Simulation summary

compound	symmetry	case	theory	remark	(-/2-) charge transition level above the VBM [eV]	(-/2-) charge transition level below the CBM [eV]
HZO	Pc	v_O–Hᵢ, O site, CN = 2 Hf + 2 Zr, ⟨d⟩ = 2.19 Å, M = 0 μB (q = -1) and 1 μB (q = -2), metastable geometry for q = -2	HISS	this method missed its lab check	6.06	0.44